Simulation summary

Within r2SCAN+rVV10, In2CdF4 (I4/mmm) (+2.4% biaxial strain in the (001) plane) is found to have a cell volume per atom of 16.6 Å³ per atom. CaVO2 (R-3m, No. 166) was studied in GGA-PBEsol (remark: not the ground state), where its DOS near EF (about ±0.2 eV) equals 0.793 states/eV per atom, its average Fermi velocity equals 1.263 10⁵ m/s, its spin polarization ratio near the Fermi energy equals 77.82 % and its max. atomic spin moment ms equals 2.040 μB. Within r2SCAN+D3(BJ)-ATM, HfPd6Zn (P4/mmm, No. 123) is found to have a DOS near EF (about ±0.2 eV) of 0.731 states/eV per atom. Within r²SCAN, CsAgS (P4/nmm, No. 129) (remark: doubtful) is found to have a direction-averaged hole mass mh (harmonic mean) of 0.901 m_0. CuRuCo4Ni4 (P2/m, No. 10) was studied in HSEsol, where its cell volume per atom equals 11.3 Å³ per atom. Within PET-MAD-S 1.6 (machine-learned potential), Pd5InSe (P4/mmm) is found to have a cell volume per atom of 16.6 Å³ per atom. Within PET-OMat-S (machine-learned potential), CsRb2Au3 (P4/mmm, No. 123) is found to have a B0 of 12 GPa. Within r²SCAN, ZrTa2Ti3 (P4/mmm) is found to have a cell volume per atom of 18.5 Å³ per atom. Within MACE-MPA-0+D3(BJ) (machine-learned potential), Ca4B2O6BrCl (P3m1, No. 156) is found to have a B0 of 61 GPa. InBNP (R3m, No. 160) (at 10 GPa) was studied in SCAN+rVV10, where its cell volume per atom equals 12.9 Å³ per atom. Within r²SCAN, ZnO (zinc oxide) (P63mc, No. 186) (-0.5% biaxial strain in the (11-20) plane) is found to have a strain-induced change in total energy of 0.347 meV/atom and a half-trace of the in-plane stress tensor (compression negative) of -0.937 GPa. LaIr2B2N (I4/mmm, No. 139) (+1.6% uniaxial strain along [001]) was studied in r2SCAN+rVV10+SOC, where its cell volume per atom equals 12.8 Å³ per atom.